{"formula": "Al2Au3", "sg": "R-3m, #166", "case": "(10-11)-oriented surface, 10.5 Å thin film", "xc": "DFT-LDA", "remark": "doubtful: it includes the strain energy of another functional's geometry", "E_surf [J m-2]": 1.52}
{"formula": "Mg2InBi", "sg": "Pmmn", "case": "(100) surface, 8.0 Å film", "xc": "r²SCAN", "E_surf [J m-2]": 0.29}
{"formula": "ordered InP0.75As0.25", "sg": "R3m, #160", "case": "(11-20)-oriented surface, 10.5 Å thin film", "xc": "BEEF-vdW", "remark": "doubtful: it includes the strain energy of another functional's geometry", "E_surf [J m-2]": 0.60}
{"formula": "NZr2", "sg": "I41/amd, #141", "case": "(001)-oriented surface, 4.8 Å thin film", "xc": "PET-OMat-S (machine-learned potential)", "E_surf [J m-2]": 1.51}